Simulation summary

compound  space group  case  theory  result
Mo3Rh2Co  P-6m2  at 8 GPa  PBEsol+SOC  DOS within ~0.2 eV of EF 0.950 states/eV per atom; largest atomic spin magnetic moment 0.455 Bohr magnetons; magnitude of the largest atomic orbital magnetic moment 0.034 Bohr magnetons
Ru₃Ni  Pmm2, No. 25  -  r2SCAN+rVV10  DOS within ~0.2 eV of EF 0.959 states/eV per atom; average vF 3.720 10⁵ m/s; Drude ħω_p (rms average over x, y and z) 6.042 eV; bulk resistivity × MFP, directional mean 6.340 10⁻¹⁶ Ω m²
Zr₂PdN  P6₃/mmc, No. 194  -  vdW-DF-cx  DOS within ~0.2 eV of EF 0.814 states/eV per atom
Ba₂ZnIn₃  Cm, No. 8  lattice parameters set to Ba₂MgIn₃ values  DFT-r2SCAN  DOS within ~0.2 eV of EF 0.460 states/eV per atom; Drude ħω_p (rms average over x, y and z) 2.691 eV; bulk resistivity × MFP, directional mean 33.44 10⁻¹⁶ Ω m²